First-principles data

otavite (cadmium carbonate) [#167] by r2SCAN → E_f -1.51 eV per atom [experiment: formation enthalpy = -747 kJ/mol (G0_1, 298 K)]
SrRhGe3 [#107] by r2SCAN → E_f -0.60 eV per atom
Ni2PtCu [#123] by r2SCAN → E_f -0.07 eV per atom
antifluorite lithium telluride [#225], non-spin-polarized by r2SCAN+rVV10 → E_f -1.18 eV per atom [experiment: Li2Te (Fm-3m): formation enthalpy = -1.23 eV/atom (298 K)]
LiIn2PSe2 [I-4m2] by HSE06 → E_f -0.78 eV per atom
Fe3Ni [#65] by r2SCAN → E_f -0.03 eV per atom
Zr4Cu3 [#139] by r2SCAN → E_f -0.12 eV per atom
FeCo4Ga5 [P4/mmm] by r2SCAN → E_f -0.15 eV per atom
ZnMo8O10 [#109] by r2SCAN+rVV10 → E_f -1.74 eV per atom
Ti2Ni [#227] by r2SCAN → E_f -0.28 eV per atom [experiment: formation enthalpy = -83.68 kJ/mol (298 K)]
CaMn4O8 [#2] by r2SCAN+U → E_f -2.16 eV per atom
Cu8AgAl27As18Se18 [P-4m2] by r2SCANh → E_f -0.72 eV per atom
SrCu4Sn2 [#140] by PBEsol → E_f -0.24 eV per atom
DyPdGa [#62] by r2SCAN → E_f -0.96 eV per atom
Pt5ZnAs [#123] by r2SCAN+rVV10 → E_f -0.34 eV per atom
Nd2O2Se [P-3m1] by optB86b-vdW → E_f -3.14 eV per atom
Ba5Mg4Au4 [I4/m] by r2SCAN → E_f -0.52 eV per atom
La6Ir2Pt [#162] by PBEsol → E_f -0.56 eV per atom
SrAs2O6 [#162] by HSE06 → E_f -1.82 eV per atom
YZnSn [#194] by r2SCAN → E_f -0.69 eV per atom
Ga2AlN3 [Imm2] by r2SCAN+rVV10 → E_f -1.02 eV per atom
Hf5N4 [#12] by r2SCAN → E_f -1.73 eV per atom
parakeldyshite (Na2ZrSi2O7) by r2SCAN → E_f -3.01 eV per atom [experiment: formation enthalpy = -865.93 kcal/mol, or -3.1292 eV/atom (298 K)]
Cd2Ir2O7 [Fd-3m] by r2SCAN → E_f -1.04 eV per atom
InNbO3 [#12] by HSE06 → E_f -2.14 eV per atom
Ti3IrO [#63] by r2SCAN → E_f -1.61 eV per atom
La7TeBr12 [#148] by r2SCAN+rVV10 → E_f -1.99 eV per atom
Ba2La2O5 [#62] by r2SCAN+rVV10 → E_f -3.25 eV per atom
Ga5As3Te3 [#25] by r2SCAN → E_f -0.41 eV per atom
NdBi2O4Cl [#123] by r2SCAN → E_f -2.17 eV per atom
Tb2Ir2Be [#15] by r2SCAN → E_f -0.82 eV per atom
BiInO2 [Imma] by r2SCAN+rVV10 → E_f -1.15 eV per atom